Ni2Sn2Sb [P2_1/m] | r2SCAN meta-GGA | nearest neighbours (Ni–Sn) 2.56 Å | nearest neighbours (Ni–Sb) 2.59 Å
Sc3Fe8Zn [R3m] | r2SCAN meta-GGA | nearest neighbours (Fe–Fe) 2.44 Å | nearest neighbours (Sc–Fe) 2.83 Å | nearest neighbours (Fe–Zn) 2.86 Å
Rb3Ag2NiCl8 [P-3m1] | r²SCAN+U+rVV10 | nearest neighbours (Ag–Cl) 2.37 Å | nearest neighbours (Ni–Cl) 2.37 Å | nearest neighbours (Rb–Cl) 3.08 Å
Ca3Pm2UN6 [C2/m] | r2SCAN meta-GGA | nearest neighbours (U–N) 2.22 Å | nearest neighbours (Pm–N) 2.49 Å | nearest neighbours (Ca–N) 2.51 Å
Sr2ZnNbO6 [R-3] | r2SCAN meta-GGA | nearest neighbours (Nb–O) 1.97 Å | nearest neighbours (Zn–O) 2.03 Å | nearest neighbours (Sr–O) 2.58 Å
Ce3Nd4SmN8 [R-3m] | r2SCAN meta-GGA | nearest neighbours (Ce–N) 2.51 Å | nearest neighbours (Sm–N) 2.53 Å | nearest neighbours (Nd–N) 2.57 Å
Ti2RhC [R-3m] | r2SCAN meta-GGA | nearest neighbours (Ti–C) 2.11 Å | nearest neighbours (Ti–Rh) 2.69 Å
KYNb6F18 [R3] | r2SCAN meta-GGA | nearest neighbours (Nb–F) 2.08 Å | nearest neighbours (Y–F) 2.17 Å | nearest neighbours (K–F) 2.91 Å
CsPaUO6 [Imma] | r2SCAN meta-GGA | nearest neighbours (U–O) 2.06 Å | nearest neighbours (Pa–O) 2.14 Å | nearest neighbours (Cs–O) 3.46 Å
Ba7Ag4Au [Cm] | r2SCAN meta-GGA | nearest neighbours (Ba–Au) 3.28 Å | nearest neighbours (Ba–Ag) 3.33 Å
K2PtO2 [Immm] | r2SCAN meta-GGA | nearest neighbours (Pt–O) 2.06 Å | nearest neighbours (K–O) 2.77 Å
Ba6Sn7S20 [C2/c] | r²SCAN+rVV10 | nearest neighbours (Sn–S) 2.34 Å | nearest neighbours (Ba–S) 3.09 Å